Relaxed structures from a DFT study of the Ga vacancy at the Ga core of the 30° Shockley partial in GaSb (F-43m)

They can include metastable forms and reference structures, such as a clean host or a free molecule. Learned potentials proposed many of the starting structures, and made any amorphous part.

The defect in the dipole's cell (Ga287Sb288, charge +2, net moment 1 μB), relaxed in r2SCAN:
575
Lattice="23.1983 -21.2788 1.0439 21.9976 21.2788 -0.9209 0 0 17.3492" pbc="T T T"
Sb 13.513 10.183 -0.384
Ga 31.08 11.044 -0.319
Ga 16.032 11.074 -0.264
Sb 16.051 13.748 -0.252
Sb 18.603 6.64 -0.196
Sb 26.131 6.62 -0.155
Ga 21.113 7.513 -0.16
Ga 28.626 7.502 -0.209
Sb 21.082 10.171 -0.183
Sb 28.591 10.153 -0.225
Ga 23.589 11.046 -0.176
Ga 18.578 14.608 -0.168
Ga 26.089 14.586 -0.174
Sb 23.71 3.084 -0.063
Ga 18.673 3.984 -0.117
Ga 26.204 3.965 -0.084
Sb 23.588 13.705 -0.146
Sb 26.117 17.243 -0.099
Sb 18.641 17.27 -0.09
Ga 21.163 18.161 -0.054
Sb 21.35 -0.448 0.083
Ga 16.465 0.449 0.068
Ga 23.846 0.431 0.068
Ga 21.502 -3.102 0.203
Sb 14.021 -0.484 0.154
Ga 14.038 -3.148 0.306
Ga 29.059 -3.107 0.288
Sb 31.69 -7.505 0.447
Ga 11.61 -6.833 0.498
Ga 34.202 -6.561 0.549
Sb 11.628 -4.218 0.506
Sb 34.215 -3.874 0.45
Sb 9.081 -7.597 0.633
Ga 6.606 -3.135 0.763
Ga 36.754 -3.02 0.902
Sb 6.647 -0.456 0.922
Ga 4.212 0.481 1.028
Sb 44.544 -0.448 1.142
Ga 42.05 0.452 1.182
Sb 36.899 -0.368 1.341
Sb 4.565 3.121 1.294
Ga 7.121 3.988 1.369
Sb 7.179 6.65 1.479
Ga 37.304 4.047 1.601
Sb 37.354 6.687 1.656
Ga 9.716 7.499 1.695
Sb 12.36 3.043 1.833
Sb 34.815 3.216 1.827
Ga 32.362 7.547 1.802
Sb 32.345 10.19 1.826
Ga 12.252 11.097 1.758
Sb 14.809 6.636 1.866
Sb 17.304 10.187 1.919
Sb 10.364 -0.678 2.003
Ga 14.867 3.975 1.955
Ga 29.952 3.977 2.026
Sb 22.373 6.627 2.02
Sb 29.886 6.631 1.952
Ga 17.325 7.523 1.953
Ga 24.876 7.503 2.013
Sb 24.84 10.158 1.992
Ga 27.339 11.035 1.951
Ga 19.82 11.058 1.979
Sb 19.832 13.719 2.005
Sb 27.328 13.687 1.978
Ga 22.344 14.599 2.029
Sb 19.944 3.094 2.078
Sb 27.465 3.086 2.092
Ga 22.447 3.971 2.094
Sb 22.395 17.259 2.109
Ga 24.902 18.152 2.094
Sb 25.12 -0.456 2.246
Sb 32.482 -0.44 2.182
Ga 27.606 0.434 2.223
Ga 22.755 -17.266 2.329
Sb 17.618 -0.448 2.297
Ga 12.734 0.435 2.266
Ga 20.108 0.444 2.256
Sb 20.249 -18.168 2.361
Sb 22.83 -14.611 2.424
Ga 25.342 -13.725 2.438
Ga 22.832 -6.641 2.448
Sb 22.77 -3.986 2.382
Ga 17.758 -3.103 2.401
Ga 25.273 -3.108 2.393
Ga 17.845 -13.708 2.489
Sb 17.855 -11.059 2.521
Sb 25.367 -11.068 2.475
Ga 20.353 -10.175 2.474
Ga 27.883 -10.189 2.525
Sb 20.33 -7.522 2.46
Sb 27.875 -7.531 2.503
Ga 15.316 -6.664 2.537
Sb 15.275 -4.008 2.484
Sb 30.352 -3.985 2.496
Ga 30.389 -6.643 2.589
Ga 10.335 -3.268 2.612
Ga 32.861 -3.051 2.556
Sb 32.94 -11.1 2.691
Ga 12.85 -10.225 2.66
Sb 12.836 -7.582 2.691
Sb 35.472 -7.501 2.745
Ga 34.785 0.697 2.655
Ga 7.825 -6.723 2.818
Sb 7.839 -4.078 2.878
Ga 38.001 -6.648 2.962
Sb 38.058 -3.984 3.037
Ga 8.103 0.449 2.988
Ga 40.603 -3.124 3.136
Sb 3.038 -0.457 3.193
Ga 0.564 0.459 3.242
Sb 40.87 -0.467 3.36
Ga 38.402 0.406 3.434
Sb 8.429 3.065 3.525
Sb 38.537 3.088 3.713
Ga 36.114 7.561 3.841
Ga 10.997 3.881 3.924
Sb 10.992 6.572 3.896
Ga 33.627 4.167 3.995
Sb 33.594 6.774 3.986
Ga 13.511 7.499 4.009
Sb 13.513 10.178 3.953
Ga 31.093 11.049 4.019
Sb 18.594 6.639 4.143
Ga 28.634 7.515 4.125
Sb 28.598 10.166 4.112
Ga 16.035 11.058 4.08
Sb 16.058 13.724 4.098
Sb 16.152 3.092 4.169
Sb 31.212 3.087 4.183
Ga 18.666 3.979 4.224
Sb 26.14 6.625 4.183
Ga 21.107 7.513 4.179
Sb 21.08 10.173 4.153
Ga 23.589 11.051 4.162
Sb 23.596 13.712 4.19
Ga 18.58 14.595 4.179
Ga 26.102 14.595 4.163
Sb 26.149 17.255 4.236
Sb 23.718 3.089 4.276
Ga 26.21 3.971 4.253
Sb 18.64 17.255 4.264
Ga 21.157 18.151 4.292
Sb 28.815 -0.458 4.435
Sb 21.398 -0.446 4.419
Ga 16.3 0.447 4.436
Ga 23.885 0.438 4.41
Ga 31.286 0.408 4.378
Sb 23.995 -18.16 4.491
Ga 19.017 -17.266 4.547
Ga 26.518 -17.261 4.512
Ga 21.514 -3.1 4.543
Sb 13.796 -0.476 4.547
Sb 19.086 -14.61 4.638
Sb 26.595 -14.605 4.61
Ga 21.585 -13.72 4.601
Sb 21.602 -11.063 4.639
Ga 24.108 -10.181 4.64
Sb 24.09 -7.525 4.626
Ga 19.08 -6.642 4.631
Sb 19.022 -3.988 4.569
Sb 26.545 -3.995 4.583
Ga 14.012 -3.126 4.647
Ga 29.053 -3.105 4.628
Ga 29.119 -13.726 4.68
Sb 29.156 -11.062 4.707
Ga 16.608 -10.179 4.7
Sb 16.586 -7.531 4.692
Ga 26.601 -6.651 4.656
Sb 14.123 -11.085 4.795
Ga 31.681 -10.182 4.832
Sb 31.697 -7.505 4.778
Ga 11.549 -6.655 4.845
Sb 34.243 -3.884 4.782
Ga 34.216 -6.57 4.878
Sb 11.524 -3.984 4.859
Sb 9.073 -7.581 4.973
Ga 6.665 -3.152 5.096
Ga 36.816 -3.088 5.213
Sb 6.903 -0.482 5.204
Ga 34.893 0.696 5.175
Ga 4.399 0.451 5.324
Sb 44.525 -0.46 5.517
Sb 37.192 -0.466 5.625
Ga 42.059 0.456 5.574
Sb 4.589 3.108 5.621
Ga 7.133 3.978 5.688
Sb 7.188 6.643 5.804
Ga 37.352 4.069 5.894
Sb 37.372 6.703 5.985
Ga 9.72 7.497 6.025
Sb 34.888 3.195 6.078
Ga 12.252 11.095 6.094
Sb 12.32 3.025 6.191
Sb 14.795 6.622 6.21
Ga 32.352 7.579 6.182
Sb 32.343 10.212 6.187
Ga 14.845 3.954 6.301
Ga 29.949 3.98 6.329
Sb 29.884 6.636 6.291
Ga 17.315 7.512 6.296
Ga 24.877 7.504 6.348
Sb 17.3 10.176 6.265
Sb 24.839 10.158 6.329
Ga 27.338 11.032 6.291
Ga 19.819 11.05 6.319
Sb 19.836 13.711 6.348
Sb 27.323 13.682 6.323
Sb 19.949 3.098 6.413
Sb 27.467 3.086 6.433
Ga 22.45 3.975 6.43
Sb 22.375 6.63 6.356
Ga 22.347 14.597 6.366
Sb 22.403 17.256 6.446
Ga 24.911 18.156 6.424
Sb 32.769 -0.377 6.478
Sb 17.649 -0.45 6.572
Sb 25.12 -0.453 6.613
Ga 20.131 0.447 6.561
Ga 27.606 0.434 6.601
Sb 20.255 -18.161 6.699
Ga 22.759 -17.259 6.671
Sb 22.774 -3.983 6.726
Ga 17.76 -3.104 6.726
Ga 25.279 -3.107 6.735
Sb 22.832 -14.604 6.763
Ga 17.863 -13.699 6.82
Ga 25.342 -13.714 6.777
Sb 25.373 -11.056 6.812
Ga 20.359 -10.17 6.814
Sb 20.332 -7.517 6.804
Sb 27.89 -7.516 6.838
Ga 22.834 -6.638 6.789
Sb 15.278 -4.009 6.804
Sb 30.38 -3.961 6.825
Ga 12.569 0.42 6.766
Sb 17.861 -11.051 6.86
Ga 27.89 -10.177 6.864
Ga 15.324 -6.663 6.862
Ga 30.409 -6.627 6.918
Ga 32.893 -3.019 6.868
Sb 32.941 -11.102 7.026
Ga 12.853 -10.223 6.961
Sb 12.841 -7.583 6.958
Sb 35.47 -7.505 7.085
Ga 10.306 -3.264 7.137
Ga 7.821 -6.739 7.172
Ga 38.004 -6.668 7.309
Sb 7.817 -4.095 7.256
Sb 38.06 -4.008 7.389
Ga 40.598 -3.125 7.487
Sb 3.091 -0.451 7.473
Ga 7.933 0.475 7.492
Ga 0.612 0.459 7.552
Sb 10.287 -0.671 7.748
Sb 40.838 -0.463 7.739
Ga 38.386 0.489 7.801
Sb 8.39 3.088 7.882
Sb 38.539 3.14 8.046
Sb 10.981 6.581 8.238
Ga 36.123 7.572 8.174
Ga 10.974 3.895 8.274
Ga 33.643 4.041 8.273
Sb 33.634 6.686 8.308
Ga 13.505 7.504 8.349
Sb 13.51 10.184 8.293
Ga 31.083 11.041 8.377
Ga 16.034 11.06 8.425
Sb 16.058 13.728 8.45
Sb 16.169 3.089 8.504
Sb 31.195 3.115 8.517
Sb 18.601 6.643 8.481
Sb 26.133 6.622 8.523
Ga 21.111 7.515 8.516
Ga 28.628 7.503 8.466
Sb 21.081 10.172 8.494
Sb 28.592 10.154 8.452
Ga 23.588 11.048 8.5
Sb 23.587 13.706 8.531
Ga 18.582 14.598 8.518
Ga 26.089 14.586 8.503
Sb 23.714 3.086 8.614
Ga 18.671 3.988 8.559
Ga 26.208 3.969 8.592
Sb 26.116 17.243 8.58
Sb 18.647 17.258 8.607
Ga 21.17 18.155 8.632
Sb 28.954 -0.448 8.749
Ga 16.46 0.451 8.743
Ga 31.457 0.474 8.65
Sb 24.006 -18.159 8.825
Ga 26.528 -17.263 8.84
Sb 14.017 -0.484 8.83
Sb 21.36 -0.444 8.768
Ga 23.858 0.434 8.764
Ga 19.039 -17.258 8.891
Sb 26.6 -14.606 8.94
Ga 21.591 -13.716 8.941
Sb 19.01 -3.982 8.908
Sb 26.569 -3.981 8.919
Ga 21.506 -3.097 8.88
Sb 19.091 -14.603 8.976
Ga 29.126 -13.735 9.011
Sb 21.61 -11.059 8.977
Sb 29.158 -11.068 9.042
Ga 16.601 -10.18 9.037
Ga 24.116 -10.175 8.979
Sb 16.572 -7.528 9.032
Sb 24.104 -7.517 8.962
Ga 19.068 -6.637 8.97
Ga 26.616 -6.639 8.991
Ga 14.037 -3.147 8.982
Ga 29.086 -3.102 8.965
Sb 14.103 -11.06 9.131
Sb 31.692 -7.507 9.116
Sb 34.22 -3.889 9.119
Ga 31.681 -10.185 9.168
Ga 11.61 -6.833 9.175
Ga 34.21 -6.577 9.218
Sb 11.627 -4.218 9.183
Sb 9.083 -7.601 9.32
Ga 6.606 -3.136 9.44
Ga 36.781 -3.121 9.549
Sb 6.644 -0.456 9.602
Ga 4.207 0.48 9.712
Sb 37.138 -0.476 9.936
Sb 44.576 -0.456 9.85
Ga 42.094 0.451 9.919
Sb 4.563 3.121 9.972
Ga 7.12 3.988 10.045
Sb 7.178 6.65 10.154
Ga 37.384 4.065 10.266
Sb 37.373 6.701 10.323
Ga 9.715 7.499 10.371
Ga 12.249 11.1 10.436
Ga 34.89 0.692 10.472
Sb 12.358 3.044 10.508
Sb 34.873 3.288 10.493
Sb 14.807 6.638 10.542
Ga 32.384 7.514 10.512
Sb 32.355 10.165 10.521
Ga 14.864 3.977 10.63
Sb 29.892 6.633 10.628
Ga 17.324 7.522 10.634
Sb 17.304 10.184 10.606
Ga 27.338 11.034 10.627
Sb 10.362 -0.677 10.677
Ga 29.952 3.982 10.698
Sb 22.372 6.628 10.695
Ga 24.874 7.504 10.688
Sb 24.839 10.159 10.667
Ga 19.82 11.057 10.659
Sb 19.833 13.717 10.691
Sb 27.329 13.686 10.654
Ga 22.344 14.597 10.709
Sb 19.943 3.095 10.752
Sb 27.473 3.082 10.766
Ga 22.446 3.973 10.767
Sb 22.395 17.256 10.795
Ga 24.903 18.151 10.774
Sb 25.177 -0.448 10.926
Ga 12.731 0.436 10.941
Ga 20.1 0.445 10.929
Ga 27.689 0.432 10.918
Sb 20.262 -18.164 11.043
Ga 22.766 -17.263 11.01
Sb 17.612 -0.449 10.971
Sb 32.603 -0.438 10.959
Sb 22.835 -14.607 11.101
Ga 25.347 -13.721 11.114
Ga 20.361 -10.169 11.148
Sb 20.337 -7.516 11.134
Ga 22.841 -6.634 11.121
Sb 22.782 -3.979 11.055
Ga 17.756 -3.103 11.076
Ga 25.289 -3.102 11.067
Ga 17.866 -13.7 11.16
Sb 17.862 -11.052 11.193
Sb 25.374 -11.061 11.15
Ga 27.89 -10.182 11.199
Sb 27.886 -7.52 11.177
Ga 15.316 -6.666 11.212
Sb 15.274 -4.01 11.16
Sb 30.377 -3.971 11.175
Ga 12.852 -10.23 11.336
Ga 30.404 -6.635 11.261
Ga 10.335 -3.267 11.288
Ga 32.91 -3.089 11.26
Sb 32.938 -11.098 11.367
Sb 12.836 -7.587 11.368
Sb 35.463 -7.494 11.432
Ga 7.825 -6.722 11.498
Sb 7.84 -4.077 11.555
Ga 37.991 -6.645 11.654
Sb 38.031 -3.975 11.75
Ga 8.105 0.451 11.663
Ga 40.58 -3.122 11.817
Sb 3.041 -0.459 11.885
Ga 0.568 0.458 11.948
Sb 40.811 -0.461 12.056
Ga 38.324 0.424 12.248
Sb 8.43 3.067 12.2
Sb 38.538 3.109 12.414
Ga 36.121 7.536 12.521
Ga 10.997 3.883 12.6
Sb 10.992 6.575 12.572
Sb 13.511 10.184 12.63
Sb 33.631 6.664 12.681
Ga 13.511 7.502 12.684
Ga 31.095 11.042 12.697
Sb 16.151 3.091 12.842
Ga 33.661 4.015 12.779
Sb 18.595 6.635 12.819
Ga 28.635 7.51 12.803
Sb 21.082 10.17 12.83
Sb 28.598 10.162 12.786
Ga 23.589 11.049 12.838
Ga 16.03 11.069 12.762
Sb 16.048 13.741 12.788
Ga 26.103 14.593 12.838
Sb 23.718 3.088 12.945
Sb 31.192 3.096 12.868
Ga 18.664 3.977 12.899
Ga 26.212 3.968 12.927
Sb 26.14 6.623 12.854
Ga 21.107 7.511 12.855
Sb 23.598 13.709 12.866
Ga 18.572 14.607 12.858
Sb 18.622 17.268 12.947
Sb 26.153 17.254 12.913
Ga 21.144 18.154 12.971
Sb 21.399 -0.449 13.083
Sb 28.942 -0.443 13.127
Ga 16.294 0.445 13.11
Ga 23.887 0.435 13.067
Sb 23.996 -18.159 13.175
Ga 19.026 -17.262 13.229
Ga 26.519 -17.26 13.192
Sb 19.021 -3.992 13.242
Ga 21.514 -3.103 13.213
Sb 13.792 -0.478 13.221
Ga 31.451 0.46 13.219
Sb 19.087 -14.608 13.317
Sb 26.595 -14.603 13.287
Ga 21.589 -13.716 13.278
Sb 21.606 -11.059 13.315
Ga 24.114 -10.175 13.315
Sb 24.1 -7.517 13.3
Ga 19.078 -6.647 13.304
Ga 26.614 -6.64 13.332
Sb 26.564 -3.981 13.256
Ga 14.011 -3.129 13.322
Ga 29.081 -3.096 13.315
Ga 29.119 -13.725 13.356
Sb 29.155 -11.06 13.383
Ga 16.606 -10.193 13.375
Sb 16.584 -7.54 13.366
Sb 14.119 -11.104 13.469
Ga 31.679 -10.181 13.509
Sb 31.69 -7.502 13.459
Ga 11.548 -6.659 13.52
Sb 11.524 -3.987 13.533
Sb 34.23 -3.875 13.506
Sb 9.074 -7.586 13.649
Ga 34.203 -6.563 13.569
Ga 6.666 -3.148 13.771
Ga 36.763 -2.931 13.875
Sb 6.911 -0.48 13.88
Ga 4.411 0.452 14.003
Sb 44.479 -0.455 14.204
Sb 36.709 -0.237 14.217
Ga 41.991 0.451 14.281
Sb 4.593 3.11 14.298
Ga 7.137 3.98 14.364
Sb 7.191 6.646 14.479
Ga 37.256 4.018 14.596
Sb 37.344 6.667 14.674
Ga 9.723 7.5 14.701
Sb 34.875 2.879 14.811
Ga 12.253 11.101 14.772
Sb 12.322 3.025 14.865
Sb 14.796 6.621 14.884
Ga 32.369 7.534 14.854
Sb 17.302 10.176 14.937
Sb 32.347 10.18 14.853
Ga 14.847 3.953 14.975
Ga 29.948 3.978 15.04
Sb 22.375 6.626 15.029
Sb 29.883 6.632 14.966
Ga 17.316 7.511 14.971
Ga 24.877 7.501 15.021
Sb 24.839 10.155 15.002
Ga 27.338 11.03 14.964
Ga 19.819 11.052 14.993
Sb 19.835 13.714 15.019
Sb 27.324 13.681 14.996
Ga 22.347 14.597 15.039
Sb 19.949 3.094 15.085
Sb 27.462 3.082 15.104
Ga 22.45 3.971 15.101
Sb 22.402 17.257 15.116
Ga 24.91 18.157 15.095
Sb 17.647 -0.454 15.241
Ga 20.128 0.443 15.225
Ga 27.603 0.426 15.243
Sb 25.114 -0.457 15.263
Sb 32.973 -0.233 15.306
Sb 20.242 -18.165 15.387
Ga 22.751 -17.261 15.352
Sb 22.828 -14.605 15.441
Sb 22.77 -3.987 15.396
Ga 17.758 -3.109 15.399
Ga 25.276 -3.11 15.404
Ga 12.572 0.42 15.441
Ga 17.843 -13.726 15.501
Ga 25.34 -13.713 15.453
Sb 17.849 -11.07 15.537
Sb 25.373 -11.054 15.488
Ga 20.35 -10.182 15.489
Ga 27.892 -10.173 15.54
Sb 20.326 -7.526 15.477
Sb 27.893 -7.508 15.516
Ga 15.321 -6.671 15.536
Ga 22.831 -6.644 15.462
Sb 15.277 -4.015 15.478
Sb 30.393 -3.939 15.512
Ga 12.851 -10.237 15.636
Sb 12.839 -7.593 15.631
Ga 30.415 -6.612 15.602
Ga 32.89 -2.914 15.582
Sb 32.941 -11.097 15.702
Sb 35.462 -7.495 15.766
Ga 7.82 -6.733 15.841
Ga 10.307 -3.263 15.811
Sb 7.818 -4.092 15.928
Ga 37.976 -6.598 15.974
Sb 38.007 -3.914 16.056
Sb 3.09 -0.451 16.14
Ga 40.558 -3.094 16.157
Ga 0.609 0.458 16.216
Ga 7.941 0.477 16.166
Sb 10.292 -0.671 16.424
Sb 40.648 -0.427 16.401
Ga 38.105 0.485 16.432
Sb 8.394 3.09 16.557
Sb 38.494 3.127 16.744
Ga 10.977 3.896 16.949
Ga 33.663 3.962 16.93
Sb 10.984 6.582 16.913
Ga 36.1 7.554 16.857
Sb 33.625 6.633 16.984
Ga 13.508 7.503 17.022
Sb 16.171 3.088 17.178
Sb 31.184 3.085 17.203
Ga 31.344 0.414 17.262
Sb 28.858 -0.461 17.421
Sb 24.005 -18.16 17.499
Ga 26.527 -17.262 17.514
Ga 18.999 -17.269 17.568
Sb 26.599 -14.606 17.614
Ga 21.579 -13.722 17.617
Sb 24.094 -7.525 17.637
Ga 19.064 -6.644 17.644
Sb 19.006 -3.987 17.581
Sb 26.548 -3.993 17.594
Sb 19.077 -14.614 17.657
Ga 29.126 -13.735 17.685
Sb 21.602 -11.066 17.652
Sb 29.157 -11.068 17.718
Ga 16.593 -10.191 17.713
Ga 24.109 -10.182 17.654
Sb 16.568 -7.536 17.706
Ga 26.605 -6.648 17.668
Sb 14.095 -11.073 17.808
Ga 31.68 -10.183 17.844
